Compound & System & Theory & Remark & Lowest principal value of the static dielectric constant κ & Intermediate principal static dielectric constant & ε_static (largest eigenvalue) \\
\hline
rock-salt BaO supercell with 1 of its 16 Ba atoms replaced by Ca & stress-free, space group R3m, pseudocubic axes a ≤ b ≤ c, single domain at 0 K and fixed strain & r²SCAN+rVV10 with PBEsol's Born charges and ε∞ & this method missed its lab check; a very soft mode makes the permittivity uncertain along one axis; the cell is polar, so this may be a frozen ferroelectric's response & 68.2 & 108 & 108 \\
Ba-substituted Ruddlesden-Popper Sr₅Ti₄O₁₃ (1 Ba on Sr sites per 2 f.u.) & stress-free, space group C2, the ideal Ruddlesden-Popper cell's axes a ≤ b, single domain at 0 K and fixed strain & LDA & the same calculation in r2SCAN+rVV10 missed its lab check; a very soft mode makes the permittivity uncertain along one axis; functionals disagree over twofold along one direction; functionals disagree on whether it's polar & 45.8 & 400 & 469 \\
perovskite-phase SrTiO₃ with Ca occupying 4 of the Sr sites and Zr occupying 4 of the Ti sites in 8 formula units & one quasi-random cell, stress-free, space group P1, pseudocubic axes a ≤ b ≤ c, single domain at 0 K and fixed strain & PBEsol & the same calculation in r2SCAN+rVV10 missed its lab check; the perovskite cell's tilts and polarity may come from its cation order; the cell is polar, so this may be a frozen ferroelectric's response; omits the quantum motion that keeps real SrTiO3 non-polar & 53.5 & 57.3 & 87.7 \\
NaTaO₃ perovskite & (111) film at -2% biaxial strain, space group P21/c, pseudocubic axes a ≤ b ≤ c, single domain at 0 K and fixed strain & LDA & the same calculation in r2SCAN+rVV10 missed its lab check; the soft mode is very sensitive to the pseudopotentials & 72.6 & 75.7 & 107 \\
a (111) superlattice of perovskite SrTiO3 and BaZrO3 & 2 and 2 cation planes in turn, stress-free, space group P1, pseudocubic axes a ≤ b ≤ c, single domain at 0 K and fixed strain & PBEsol & the same calculation in r2SCAN+rVV10 missed its lab check; functionals disagree on how polar it is; the cell is polar, so this may be a frozen ferroelectric's response; omits the quantum motion that keeps real SrTiO3 non-polar & 117 & 353 & 418 \\
Ruddlesden-Popper Sr₄Ti₃O₁₀ with 2 La and 2 Na substituting for Sr per 2 formula units & lowest arrangement found, stress-free, space group Pc, the ideal Ruddlesden-Popper cell's axes a ≤ b, single domain at 0 K and fixed strain & PBEsol & the same calculation in r2SCAN+rVV10 missed its lab check; the Ruddlesden-Popper cell can't hold tilts that may lower it; the cell is polar, so this may be a frozen ferroelectric's response; its symmetry isn't settled & 21.7 & 110 & 148 \\
rock-salt BaO supercell with 2 of its 16 Ba atoms replaced by Ca & one quasi-random cell, stress-free, space group Fmm2, pseudocubic axes a ≤ b ≤ c, single domain at 0 K and fixed strain & PBEsol & the same calculation in r2SCAN+rVV10 missed its lab check; a very soft mode makes the permittivity uncertain along one axis; functionals disagree on whether it's polar; the cell is polar, so this may be a frozen ferroelectric's response & 39.6 & 313 & 343 \\
(110)-stacked superlattice of perovskite-structured BaTiO₃ and BaSnO₃ & 2 and 2 cation planes in turn, stress-free, space group Pma2, pseudocubic axes a ≤ b, single domain at 0 K and fixed strain & PBEsol & the same calculation in r2SCAN+rVV10 missed its lab check; the cell is polar, so this may be a frozen ferroelectric's response & 22.6 & 36.3 & 68.4 \\
perovskite (CaTiO₃)_8 containing 1 substitutional Cd at Ca positions & stress-free, space group Pm, pseudocubic axes a ≤ b ≤ c, single domain at 0 K and fixed strain & PBEsol & the same calculation in r2SCAN+rVV10 missed its lab check; the perovskite cell's tilts and polarity may come from its cation order; the cell is polar, so this may be a frozen ferroelectric's response; r2SCAN+rVV10 overestimates undoped CaTiO3's permittivity & 112 & 215 & 259 \\
(Sc, Sb) co-doped rutile TiO₂ with 1 Sc and 1 Sb on Ti sites in 16 formula units & lowest arrangement found, stress-free, space group Fmm2, the ideal rutile cell's axes a ≤ b, single domain at 0 K and fixed strain & PBEsol & the same calculation in r2SCAN+rVV10 missed its lab check; a very soft mode makes the permittivity uncertain along one axis; functionals disagree over twofold along one direction; functionals disagree on whether it's polar; the cell is polar, so this may be a frozen ferroelectric's response; undoped rutile TiO2 comes out much too soft & 214 & 320 & 1030 \\
perovskite SrZrO3 with 1 In for Zr and 1 Ta for Zr in 8 formula units & lowest arrangement found, stress-free, space group P-1, pseudocubic axes a ≤ b ≤ c, single domain at 0 K and fixed strain & PBEsol & the same calculation in r2SCAN+rVV10 missed its lab check & 32.6 & 38.4 & 41.5 \\
Ruddlesden-Popper-type Sr₄Hf₃O₁₀ & (001) film at -2% biaxial strain, space group P21/c, the ideal Ruddlesden-Popper cell's axes a ≤ b, single domain at 0 K and fixed strain & LDA & not checked against measurements; the Ruddlesden-Popper cell can't hold tilts that may lower it & 18.3 & 25.3 & 35.6 \\